{"formula": "wurtzite GaN with 8.33% Nd on the cation sublattice", "case": "fully relaxed, single Ga44Nd4N48 SQS", "xc": "HSE06 hybrid DFT", "remark": "the same calculation in r2SCAN+rVV10 missed its lab check", "εxx^∞ (x ⊥ c)": 5.38, "high-frequency dielectric constant parallel to the c axis": 5.50}
{"formula": "wurtzite-structure GaN containing 16.7 at.% calcium and 16.7 at.% germanium relative to total cations", "case": "fully relaxed, single Ga32Ca8Ge8N48 SQS", "xc": "DFT (PBEsol)", "remark": "the same calculation in r2SCAN+rVV10 missed its lab check", "εxx^∞ (x ⊥ c)": 6.19, "high-frequency dielectric constant parallel to the c axis": 6.32}
{"formula": "wurtzite-structure Al0.75Sc0.25N containing 2.08 at.% zinc and 2.08 at.% zirconium relative to total cations", "case": "fully relaxed, single Al34Sc12ZrZnN48 SQS", "xc": "DFT (PBEsol)", "remark": "the same calculation in r2SCAN+rVV10 missed its lab check", "εxx^∞ (x ⊥ c)": 5.34, "high-frequency dielectric constant parallel to the c axis": 5.61}
{"formula": "wurtzite-structure GaN containing 4.17 at.% zinc and 4.17 at.% titanium relative to total cations", "case": "fully relaxed, single Ga44Zn2Ti2N48 SQS", "xc": "HSE06 hybrid DFT", "remark": "the same calculation in r2SCAN+rVV10 missed its lab check", "εxx^∞ (x ⊥ c)": 5.21, "high-frequency dielectric constant parallel to the c axis": 5.39}
{"formula": "wurtzite ZnO with Mg on 16.7% of the cation sites", "case": "(0001) film at -1% biaxial strain, one quasi-random Zn40Mg8O48 cell", "xc": "DFT (PBEsol)", "remark": "the same calculation in r2SCAN+rVV10 missed its lab check", "εxx^∞ (x ⊥ c)": 4.54, "high-frequency dielectric constant parallel to the c axis": 4.66}
{"formula": "wurtzite ZnO with 50% Mg on the cation sublattice", "case": "(0001) film, εxx = εyy = +3%, single SQS cell (Zn24Mg24O48)", "xc": "r2SCAN meta-GGA", "remark": "the same calculation in r2SCAN+rVV10 missed its lab check", "εxx^∞ (x ⊥ c)": 3.42, "high-frequency dielectric constant parallel to the c axis": 3.48}
{"formula": "wurtzite AlN with 16.7% Gd on the cation sublattice", "case": "(0001) film, εxx = εyy = -3%, single SQS cell (Al40Gd8N48)", "xc": "r2SCAN+rVV10", "remark": "this method missed its lab check", "εxx^∞ (x ⊥ c)": 4.84, "high-frequency dielectric constant parallel to the c axis": 5.02}
{"formula": "wurtzite ZnO", "case": "stress-free", "xc": "HSE06 hybrid DFT", "remark": "the same calculation in r2SCAN+rVV10 missed its lab check", "εxx^∞ (x ⊥ c)": 3.72, "high-frequency dielectric constant parallel to the c axis": 3.78}
{"formula": "wurtzite ZnO with substitutional Li on 8.33% of cations, charge-compensated by O vacancies on 4.17% of the O sublattice", "case": "fully relaxed, single Zn44Li4O46 SQS", "xc": "DFT (PBEsol)", "remark": "the same calculation in r2SCAN+rVV10 missed its lab check", "εxx^∞ (x ⊥ c)": 4.89, "high-frequency dielectric constant parallel to the c axis": 5.10}
{"formula": "wurtzite-structure GaN containing 2.08 at.% lithium and 4.17 at.% hafnium relative to total cations", "case": "fully relaxed, single Ga45Hf2LiN48 SQS", "xc": "DFT-LDA", "remark": "the same calculation in r2SCAN+rVV10 missed its lab check", "εxx^∞ (x ⊥ c)": 5.77, "high-frequency dielectric constant parallel to the c axis": 5.97}
{"formula": "wurtzite GaN with 33.3% Gd on the cation sublattice", "case": "fully relaxed, single Ga32Gd16N48 SQS", "xc": "DFT-LDA", "remark": "the same calculation in r2SCAN+rVV10 missed its lab check", "εxx^∞ (x ⊥ c)": 6.75, "high-frequency dielectric constant parallel to the c axis": 6.77}
{"formula": "columnar-ordered Mg-substituted wurtzite ZnO (Mg on 25% of cation sites, filled columns parallel to the c axis)", "case": "Zn36Mg12O48 supercell, cell shape and volume relaxed to zero stress", "xc": "r2SCAN+rVV10", "remark": "this method missed its lab check", "εxx^∞ (x ⊥ c)": 3.81, "high-frequency dielectric constant parallel to the c axis": 3.88}
{"formula": "wurtzite AlN with 16.7% Sc on the cation sublattice", "case": "(0001) film, εxx = εyy = +1%, single SQS cell (Al40Sc8N48)", "xc": "DFT-LDA", "remark": "the same calculation in r2SCAN+rVV10 missed its lab check", "εxx^∞ (x ⊥ c)": 4.93, "high-frequency dielectric constant parallel to the c axis": 5.19}
{"formula": "wurtzite AlN with Ca on 16.7% of the cation sites and Si on 16.7% of the cation sites", "case": "(0001) film at +2% biaxial strain, one quasi-random Al32Ca8Si8N48 cell", "xc": "r2SCAN meta-GGA", "remark": "the same calculation in r2SCAN+rVV10 missed its lab check", "εxx^∞ (x ⊥ c)": 4.53, "high-frequency dielectric constant parallel to the c axis": 4.59}
{"formula": "wurtzite-structure GaN containing 4.17 at.% lithium and 4.17 at.% niobium relative to total cations", "case": "fully relaxed, single Ga44Li2Nb2N48 SQS", "xc": "r2SCAN meta-GGA", "remark": "the same calculation in r2SCAN+rVV10 missed its lab check", "εxx^∞ (x ⊥ c)": 5.56, "high-frequency dielectric constant parallel to the c axis": 5.77}
{"formula": "wurtzite GaN with O on 12.5% of the anion sites and compensating vacancies on 4.17% of the cation sites", "case": "stress-free, Ga46N42O6 cell", "xc": "r2SCAN+rVV10", "remark": "this method missed its lab check", "εxx^∞ (x ⊥ c)": 5.10, "high-frequency dielectric constant parallel to the c axis": 5.26}